Computed values

Q: What does DFT-PBE give for β-Li<sub>3</sub>Sb?
A: The hole effective mass (harmonic mean over directions) is 0.280 m_0.

Q: What does PW91 give for MgGeN<sub>2</sub> (R-3m) (+1.5% (0001) biaxial strain) (remark: doubtful)?
A: The hole effective mass (harmonic mean over directions) is 0.531 m_0.

Q: What does DFT-PBE give for rutile MgF<sub>2</sub> (uniaxial strain ε = +2% along [001])?
A: The hole effective mass (harmonic mean over directions) is 2.994 m_0.

Q: What does DFT-PBE give for NaScSe2 (R-3m)?
A: The hole effective mass (harmonic mean over directions) is 0.378 m_0.